First-principles data

Within r2SCAN, orthorhombic yttrium scandate (Imma, #74) is found to have a mean atomic volume of 13 Å³ per atom. monoclinic GaAlO3 (Cm, #8) (under an applied pressure of 1.5 GPa) was studied in PBEsol+D3(BJ) (remark: doubtful), where its hole effective mass (harmonic mean over directions) equals 3.735 mₑ.